Relaxed structures from a DFT study of S on Sb's site at the Ga core of the 30° Shockley partial in GaSb (F-43m)

They can include metastable forms and reference structures, such as a clean host or a free molecule. Learned potentials proposed many of the starting structures, and made any amorphous part.

The defect in the dipole's cell (Ga288SSb287, charge -1), relaxed in r2SCAN:
576
Lattice="23.1983 -21.2788 1.0439 21.9976 21.2788 -0.9209 0 0 17.3492" pbc="T T T"
Sb 13.519 10.182 -0.387
Ga 31.072 11.069 -0.311
Sb 18.606 6.638 -0.189
Sb 26.128 6.625 -0.163
Ga 21.114 7.513 -0.156
Ga 28.618 7.511 -0.225
Sb 21.087 10.168 -0.17
Sb 28.591 10.16 -0.227
Ga 23.591 11.049 -0.166
Ga 16.041 11.061 -0.245
Sb 16.07 13.728 -0.22
Ga 26.092 14.59 -0.162
Sb 23.715 3.083 -0.071
Ga 18.677 3.983 -0.111
Ga 26.204 3.974 -0.104
Sb 23.594 13.704 -0.129
Ga 18.593 14.598 -0.14
Sb 26.12 17.244 -0.081
Sb 18.658 17.256 -0.05
Ga 21.178 18.155 -0.022
Sb 21.344 -0.452 0.079
Ga 23.832 0.431 0.056
Ga 16.463 0.451 0.073
Sb 14.02 -0.483 0.172
Ga 14.041 -3.142 0.318
Ga 29.072 -3.1 0.26
Sb 34.24 -3.874 0.435
Ga 11.611 -6.82 0.505
Ga 34.213 -6.562 0.537
Sb 11.628 -4.209 0.515
Sb 9.082 -7.581 0.642
Ga 6.608 -3.132 0.776
Ga 36.78 -3.053 0.948
Sb 6.644 -0.458 0.935
Ga 4.207 0.477 1.044
Sb 44.59 -0.457 1.179
Ga 42.114 0.446 1.245
Sb 4.551 3.117 1.283
Sb 36.947 -0.409 1.424
Ga 7.108 3.983 1.353
Sb 7.177 6.645 1.466
Ga 37.317 4.065 1.624
Sb 37.355 6.7 1.655
Ga 9.715 7.501 1.687
Sb 12.365 3.041 1.843
Sb 34.847 3.191 1.765
Ga 32.363 7.54 1.788
Sb 32.351 10.186 1.813
Ga 12.256 11.099 1.755
Sb 14.811 6.634 1.87
Sb 29.886 6.638 1.929
Sb 17.311 10.18 1.938
Sb 10.364 -0.67 2.015
Ga 14.867 3.973 1.974
Ga 29.975 3.99 1.987
Sb 22.375 6.625 2.021
Ga 17.326 7.519 1.965
Ga 24.873 7.507 2.009
Sb 24.842 10.16 1.998
Ga 27.338 11.04 1.953
Ga 19.826 11.054 1.997
Sb 19.841 13.713 2.032
Sb 27.333 13.69 1.986
Sb 32.521 -0.442 2.128
Sb 19.95 3.092 2.08
Sb 27.486 3.088 2.052
Ga 22.449 3.972 2.088
Ga 22.35 14.597 2.051
Sb 22.4 17.254 2.14
Ga 24.906 18.152 2.117
Sb 25.135 -0.455 2.213
Ga 27.624 0.435 2.17
Sb 20.213 -18.166 2.35
Ga 22.728 -17.268 2.322
Sb 17.616 -0.449 2.301
Ga 12.737 0.44 2.289
Ga 20.102 0.443 2.252
Sb 22.823 -14.614 2.418
Ga 25.338 -13.729 2.429
Ga 22.836 -6.641 2.436
Sb 22.776 -3.988 2.369
Ga 17.757 -3.102 2.402
Ga 25.278 -3.107 2.372
Ga 17.849 -13.702 2.493
Sb 17.855 -11.056 2.518
Sb 25.366 -11.072 2.461
Ga 20.354 -10.175 2.468
Ga 27.883 -10.192 2.51
Sb 20.333 -7.523 2.455
Sb 27.878 -7.532 2.486
Ga 15.318 -6.661 2.541
Sb 15.276 -4.009 2.493
Sb 30.354 -3.982 2.472
Ga 32.863 -3.061 2.531
Ga 30.394 -6.642 2.57
Ga 10.338 -3.257 2.623
Sb 32.942 -11.097 2.676
Ga 12.851 -10.215 2.66
Sb 12.836 -7.576 2.695
Sb 35.481 -7.5 2.74
Ga 34.816 0.689 2.651
Ga 7.826 -6.713 2.829
Sb 7.843 -4.072 2.89
Ga 38.012 -6.657 2.989
Ga 8.099 0.455 2.995
Sb 38.074 -3.997 3.086
Ga 40.617 -3.129 3.178
Sb 3.043 -0.46 3.218
Ga 0.568 0.454 3.284
Sb 40.892 -0.473 3.402
Ga 38.429 0.39 3.514
Sb 8.418 3.071 3.508
Sb 38.533 3.083 3.728
Ga 36.113 7.569 3.842
Ga 10.99 3.881 3.938
Ga 33.615 4.163 3.943
Sb 10.992 6.573 3.886
Sb 33.597 6.77 3.967
Ga 13.51 7.501 4.013
Sb 13.518 10.181 3.951
Ga 31.098 11.046 4.012
Sb 31.209 3.085 4.145
Ga 28.634 7.521 4.11
Sb 28.601 10.169 4.107
Ga 16.038 11.061 4.099
Sb 16.062 13.728 4.13
Sb 16.159 3.091 4.185
Ga 18.672 3.975 4.233
Ga 26.222 3.971 4.224
Sb 18.599 6.632 4.151
Sb 26.144 6.625 4.17
Ga 21.11 7.51 4.184
Sb 21.088 10.167 4.167
Ga 23.593 11.05 4.172
Sb 23.605 13.708 4.206
Ga 18.584 14.597 4.207
Ga 26.108 14.595 4.174
Ga 31.275 0.404 4.305
Sb 23.73 3.087 4.259
Sb 18.642 17.255 4.306
Sb 26.156 17.254 4.253
Ga 21.158 18.152 4.326
Sb 28.808 -0.459 4.389
Sb 21.402 -0.45 4.404
Ga 16.297 0.447 4.441
Ga 23.888 0.436 4.379
Sb 23.969 -18.162 4.485
Ga 26.497 -17.266 4.502
Ga 21.516 -3.102 4.531
Ga 19.012 -17.27 4.56
Sb 19.081 -14.614 4.638
Sb 26.588 -14.61 4.6
Ga 21.582 -13.723 4.598
Sb 21.6 -11.067 4.632
Ga 24.107 -10.185 4.629
Sb 24.091 -7.529 4.614
Ga 26.602 -6.654 4.641
Ga 19.081 -6.641 4.627
Sb 19.024 -3.99 4.566
Sb 26.545 -3.998 4.564
Ga 29.05 -3.105 4.605
Sb 13.799 -0.48 4.563
Ga 29.115 -13.73 4.669
Sb 29.155 -11.066 4.691
Ga 16.609 -10.176 4.699
Sb 16.588 -7.531 4.694
Ga 14.015 -3.124 4.66
Sb 14.122 -11.08 4.793
Ga 31.682 -10.181 4.82
Sb 31.699 -7.504 4.762
Sb 34.251 -3.882 4.764
Ga 11.548 -6.647 4.851
Ga 34.219 -6.568 4.871
Sb 11.525 -3.98 4.868
Sb 9.078 -7.585 4.974
Ga 6.668 -3.146 5.108
Sb 6.91 -0.481 5.213
Ga 34.903 0.701 5.168
Ga 36.814 -3.085 5.256
Ga 4.41 0.451 5.335
Sb 44.505 -0.459 5.554
Ga 42.029 0.448 5.636
Sb 4.57 3.109 5.61
Sb 37.181 -0.463 5.695
Ga 7.117 3.976 5.673
Sb 7.186 6.641 5.792
Ga 37.339 4.071 5.905
Sb 34.873 3.206 6.049
Sb 37.367 6.706 5.984
Ga 9.721 7.498 6.018
Ga 12.255 11.098 6.093
Sb 12.326 3.024 6.194
Sb 14.799 6.62 6.212
Ga 32.35 7.578 6.169
Sb 32.344 10.211 6.18
Ga 14.846 3.953 6.319
Ga 29.94 3.99 6.296
Sb 29.882 6.641 6.271
Ga 17.318 7.51 6.305
Ga 24.882 7.502 6.342
Sb 17.31 10.173 6.276
Sb 24.846 10.155 6.334
Ga 19.825 11.049 6.334
Ga 27.342 11.032 6.293
Sb 27.329 13.68 6.33
Sb 32.751 -0.378 6.401
Sb 19.966 3.093 6.415
Sb 27.465 3.087 6.406
Ga 22.468 3.972 6.425
Sb 22.382 6.625 6.356
Sb 19.847 13.707 6.366
Ga 22.355 14.596 6.384
Ga 24.917 18.158 6.441
Ga 20.13 0.444 6.548
Sb 22.412 17.254 6.468
Sb 17.65 -0.453 6.571
Sb 25.107 -0.458 6.582
Ga 27.585 0.434 6.554
Sb 20.237 -18.166 6.714
Ga 22.745 -17.265 6.677
Sb 22.771 -3.989 6.714
Ga 17.762 -3.104 6.726
Ga 25.272 -3.11 6.715
Sb 22.823 -14.61 6.759
Ga 17.858 -13.697 6.821
Ga 25.336 -13.719 6.77
Sb 25.37 -11.062 6.799
Ga 20.357 -10.171 6.808
Ga 27.888 -10.182 6.85
Sb 20.331 -7.52 6.799
Sb 27.89 -7.519 6.822
Ga 22.833 -6.642 6.779
Sb 15.282 -4.012 6.813
Sb 30.379 -3.958 6.801
Ga 32.891 -3.016 6.848
Ga 12.577 0.429 6.786
Sb 17.858 -11.052 6.858
Ga 15.325 -6.661 6.867
Ga 30.409 -6.624 6.902
Sb 32.943 -11.1 7.013
Ga 12.852 -10.216 6.959
Sb 12.842 -7.579 6.96
Sb 35.473 -7.5 7.082
Ga 10.307 -3.253 7.146
Ga 7.826 -6.737 7.173
Ga 38 -6.648 7.34
Sb 7.822 -4.095 7.262
Sb 38.044 -3.982 7.45
Ga 40.585 -3.117 7.527
Sb 3.1 -0.452 7.479
Ga 7.93 0.479 7.5
Ga 0.624 0.456 7.562
Sb 10.289 -0.664 7.761
Sb 40.758 -0.452 7.798
Ga 38.273 0.487 7.948
Sb 8.382 3.09 7.86
Sb 38.507 3.145 8.067
Sb 10.983 6.578 8.229
Ga 36.114 7.579 8.17
Ga 10.97 3.89 8.286
Ga 33.629 4.038 8.273
Sb 33.63 6.683 8.293
Sb 13.518 10.183 8.288
Ga 13.505 7.504 8.351
Ga 31.084 11.047 8.371
Ga 16.04 11.06 8.435
Sb 16.178 3.087 8.516
Sb 31.183 3.123 8.474
Sb 18.608 6.637 8.485
Sb 26.137 6.622 8.515
Ga 21.116 7.512 8.518
Ga 28.628 7.504 8.452
Sb 21.089 10.168 8.504
Sb 28.597 10.154 8.451
Ga 23.593 11.047 8.507
Sb 16.069 13.728 8.464
Sb 23.595 13.703 8.545
Ga 18.592 14.599 8.536
Ga 26.094 14.589 8.512
Ga 31.423 0.481 8.554
Sb 23.733 3.085 8.61
Ga 18.68 3.982 8.563
Ga 26.229 3.972 8.583
Sb 26.122 17.243 8.593
Sb 18.657 17.257 8.628
Sb 28.93 -0.446 8.69
Ga 16.463 0.45 8.747
Ga 23.839 0.432 8.733
Ga 21.177 18.156 8.654
Sb 23.986 -18.162 8.83
Ga 26.512 -17.267 8.837
Sb 14.02 -0.485 8.846
Sb 21.35 -0.449 8.755
Ga 19.013 -17.263 8.904
Sb 26.594 -14.61 8.93
Ga 21.581 -13.72 8.938
Sb 19.009 -3.986 8.907
Sb 26.559 -3.986 8.898
Ga 21.503 -3.1 8.871
Ga 29.07 -3.098 8.934
Sb 19.078 -14.607 8.977
Ga 29.123 -13.739 9.001
Sb 21.605 -11.065 8.97
Sb 29.156 -11.071 9.027
Ga 16.599 -10.177 9.036
Ga 24.112 -10.181 8.968
Sb 16.572 -7.529 9.035
Sb 24.101 -7.524 8.951
Ga 19.067 -6.638 8.967
Ga 26.612 -6.644 8.976
Ga 14.041 -3.143 8.993
Sb 14.1 -11.055 9.129
Sb 31.693 -7.502 9.101
Sb 34.226 -3.877 9.103
Ga 31.681 -10.181 9.156
Ga 11.612 -6.822 9.178
Ga 34.21 -6.564 9.212
Sb 11.628 -4.211 9.189
Sb 9.087 -7.597 9.32
Ga 6.61 -3.135 9.449
Ga 36.762 -3.04 9.616
Sb 6.646 -0.459 9.61
Ga 4.21 0.477 9.718
Sb 44.587 -0.456 9.855
Ga 42.111 0.448 9.92
Sb 4.553 3.118 9.96
Ga 7.111 3.984 10.028
Sb 36.934 -0.386 10.099
Sb 7.177 6.647 10.142
Ga 37.332 4.077 10.269
Sb 37.359 6.71 10.322
Ga 9.716 7.503 10.361
Ga 12.256 11.102 10.431
Sb 12.366 3.04 10.515
Sb 34.844 3.266 10.491
Sb 14.811 6.633 10.544
Ga 32.374 7.53 10.488
Sb 32.355 10.177 10.515
Ga 14.868 3.973 10.646
Sb 29.893 6.636 10.615
Ga 17.327 7.517 10.639
Sb 17.313 10.178 10.614
Ga 27.34 11.04 10.626
Sb 10.365 -0.671 10.689
Ga 29.999 3.987 10.693
Sb 22.377 6.625 10.695
Ga 24.875 7.507 10.682
Sb 24.844 10.159 10.672
Ga 19.826 11.054 10.671
Sb 19.842 13.713 10.707
Sb 27.334 13.689 10.659
Ga 22.351 14.597 10.725
Sb 32.534 -0.43 10.819
Ga 27.639 0.435 10.844
Sb 19.952 3.091 10.754
Sb 27.507 3.09 10.756
Ga 22.452 3.972 10.76
Sb 22.402 17.254 10.814
Ga 24.907 18.152 10.79
Sb 25.145 -0.452 10.889
Ga 20.102 0.443 10.925
Ga 22.738 -17.267 11.019
Sb 22.778 -3.985 11.045
Ga 25.281 -3.105 11.049
Sb 17.616 -0.45 10.975
Ga 12.738 0.439 10.962
Sb 20.225 -18.166 11.061
Sb 22.825 -14.612 11.096
Ga 25.34 -13.727 11.106
Sb 25.367 -11.069 11.138
Ga 20.357 -10.172 11.141
Sb 20.335 -7.52 11.13
Ga 22.837 -6.638 11.112
Sb 30.357 -3.974 11.146
Ga 17.757 -3.102 11.077
Ga 17.854 -13.696 11.16
Sb 17.857 -11.051 11.191
Ga 27.885 -10.188 11.186
Sb 27.881 -7.527 11.162
Ga 15.318 -6.661 11.217
Ga 30.397 -6.636 11.245
Sb 15.277 -4.009 11.169
Ga 32.868 -3.054 11.206
Ga 12.85 -10.214 11.331
Ga 10.338 -3.258 11.297
Ga 34.807 0.769 11.295
Sb 32.942 -11.095 11.352
Sb 12.836 -7.575 11.37
Sb 35.479 -7.494 11.416
Ga 7.828 -6.715 11.5
Sb 7.844 -4.074 11.563
Ga 38.006 -6.638 11.667
Ga 8.101 0.455 11.669
Sb 38.058 -3.97 11.764
Ga 40.61 -3.126 11.851
Sb 3.044 -0.46 11.892
Ga 0.571 0.454 11.958
Sb 40.886 -0.47 12.078
Ga 38.42 0.386 12.192
Sb 8.422 3.071 12.182
Sb 38.477 3.075 12.405
Ga 36.119 7.583 12.507
Ga 10.993 3.881 12.61
Sb 10.993 6.573 12.561
Sb 13.519 10.182 12.626
Ga 33.683 4.135 12.724
Sb 33.619 6.755 12.69
Ga 13.511 7.501 12.686
Ga 31.093 11.057 12.692
Sb 18.599 6.63 12.824
Sb 26.142 6.626 12.846
Ga 28.63 7.525 12.784
Sb 21.088 10.167 12.84
Sb 28.599 10.173 12.784
Ga 16.038 11.064 12.771
Ga 23.592 11.051 12.844
Sb 16.062 13.733 12.8
Ga 26.108 14.596 12.847
Sb 16.157 3.09 12.857
Sb 23.724 3.086 12.936
Sb 31.254 3.077 12.869
Ga 18.67 3.973 12.905
Ga 26.212 3.973 12.902
Ga 21.109 7.51 12.856
Sb 23.605 13.709 12.879
Ga 18.585 14.599 12.88
Sb 26.157 17.254 12.926
Ga 31.286 0.397 13.002
Sb 18.64 17.258 12.978
Ga 21.158 18.152 12.998
Sb 21.4 -0.451 13.077
Sb 28.814 -0.457 13.069
Ga 16.296 0.447 13.115
Ga 23.886 0.436 13.05
Sb 23.981 -18.163 13.171
Ga 26.507 -17.265 13.183
Sb 19.023 -3.992 13.241
Sb 26.549 -3.996 13.24
Ga 21.514 -3.103 13.206
Sb 13.799 -0.48 13.238
Ga 18.979 -17.269 13.258
Sb 19.073 -14.616 13.311
Sb 26.591 -14.608 13.276
Ga 21.579 -13.725 13.275
Ga 29.118 -13.728 13.345
Sb 21.596 -11.069 13.307
Ga 24.105 -10.185 13.304
Sb 24.092 -7.529 13.289
Ga 26.604 -6.651 13.317
Ga 19.081 -6.643 13.302
Ga 14.015 -3.124 13.334
Ga 29.056 -3.101 13.283
Sb 29.157 -11.062 13.366
Ga 16.611 -10.178 13.373
Sb 16.588 -7.532 13.37
Sb 31.7 -7.498 13.437
Sb 34.245 -3.877 13.439
Sb 14.122 -11.071 13.467
Ga 31.683 -10.177 13.496
Ga 11.548 -6.646 13.525
Ga 34.22 -6.566 13.55
Sb 11.526 -3.979 13.543
Sb 9.075 -7.576 13.652
Ga 6.668 -3.144 13.779
Ga 34.892 0.849 13.825
Ga 36.788 -3.044 13.933
Sb 6.912 -0.48 13.885
Ga 4.412 0.452 14.009
Sb 44.505 -0.458 14.227
Ga 42.028 0.448 14.309
Sb 4.58 3.109 14.287
Ga 7.124 3.977 14.349
Sb 37.15 -0.402 14.385
Sb 7.189 6.642 14.467
Ga 37.203 4.021 14.574
S 34.877 3.261 14.673
Sb 37.316 6.671 14.657
Ga 9.724 7.5 14.693
Ga 32.34 7.594 14.849
Ga 12.257 11.099 14.768
Sb 12.326 3.025 14.87
Sb 14.799 6.62 14.887
Sb 29.876 6.647 14.946
Sb 17.31 10.172 14.947
Sb 32.34 10.223 14.859
Ga 14.846 3.953 14.993
Ga 29.928 3.996 14.973
Sb 22.377 6.625 15.029
Ga 17.318 7.509 14.977
Ga 24.875 7.506 15.014
Sb 24.841 10.158 15.008
Ga 19.825 11.049 15.007
Ga 27.336 11.037 14.966
Sb 19.847 13.707 15.039
Sb 27.327 13.684 15.004
Sb 32.781 -0.308 15.103
Sb 19.957 3.092 15.088
Sb 27.456 3.086 15.08
Ga 22.455 3.972 15.096
Ga 22.355 14.597 15.057
Sb 22.412 17.254 15.141
Ga 24.918 18.158 15.114
Sb 17.648 -0.454 15.246
Ga 20.128 0.443 15.221
Ga 27.574 0.433 15.225
Sb 25.098 -0.461 15.254
Sb 20.228 -18.167 15.39
Ga 22.741 -17.262 15.352
Sb 22.824 -14.608 15.434
Ga 25.338 -13.715 15.445
Sb 22.768 -3.995 15.388
Ga 17.761 -3.105 15.401
Ga 25.269 -3.114 15.389
Ga 17.834 -13.74 15.496
Sb 17.838 -11.082 15.532
Sb 25.373 -11.057 15.474
Ga 20.34 -10.191 15.483
Ga 27.893 -10.172 15.525
Sb 20.322 -7.535 15.473
Sb 27.9 -7.507 15.497
Ga 15.325 -6.662 15.542
Ga 22.826 -6.65 15.454
Sb 15.281 -4.012 15.488
Sb 30.404 -3.927 15.477
Ga 32.928 -2.973 15.533
Ga 12.577 0.43 15.461
Ga 12.851 -10.214 15.636
Sb 12.841 -7.577 15.636
Ga 30.422 -6.602 15.579
Sb 32.944 -11.098 15.688
Sb 35.475 -7.498 15.757
Ga 7.82 -6.725 15.846
Ga 10.307 -3.252 15.821
Sb 7.819 -4.087 15.937
Ga 38 -6.637 16.005
Sb 38.04 -3.967 16.112
Ga 40.585 -3.115 16.199
Sb 3.101 -0.452 16.152
Ga 0.625 0.456 16.235
Ga 7.93 0.479 16.175
Sb 10.29 -0.663 16.437
Sb 40.763 -0.451 16.471
Sb 8.383 3.089 16.537
Ga 38.278 0.472 16.64
Sb 38.428 3.131 16.735
Ga 33.675 4.012 16.899
Sb 10.983 6.579 16.904
Sb 33.646 6.666 16.938
Ga 36.119 7.583 16.855
Ga 10.971 3.89 16.962
Ga 13.505 7.503 17.026
Sb 31.204 3.116 17.115
Ga 31.393 0.475 17.241
Sb 16.175 3.087 17.192
Sb 28.907 -0.448 17.363
Sb 23.991 -18.162 17.497
Ga 26.515 -17.266 17.507
Ga 21.5 -3.103 17.545
Ga 18.958 -17.264 17.551
Sb 26.596 -14.61 17.603
Ga 21.575 -13.725 17.611
Sb 21.599 -11.069 17.644
Ga 24.109 -10.184 17.641
Sb 24.099 -7.527 17.624
Ga 19.065 -6.642 17.641
Ga 26.611 -6.645 17.65
Sb 19.007 -3.989 17.581
Sb 26.56 -3.988 17.572
Sb 19.067 -14.613 17.654
Ga 29.125 -13.738 17.675
Sb 29.158 -11.07 17.701
Ga 16.599 -10.183 17.711
Sb 16.571 -7.534 17.709
Sb 14.099 -11.053 17.805
Ga 31.682 -10.179 17.83
Sb 31.696 -7.499 17.776
